Simulation summary

Task: estimate the SevenNet-l3i5 (machine-learned potential) result for CsRbKCdF5 [No. 44].
Answer: transverse sound velocity v_t of the polycrystalline aggregate 1.821 km/s and θ_D from elastic constants 218.4 K

Task: estimate the SevenNet-l3i5+D3(BJ) (machine-learned potential) result for Ca4BiAsO [No. 63].
Answer: transverse sound velocity v_t of the polycrystalline aggregate 2.021 km/s and θ_D from elastic constants 233.3 K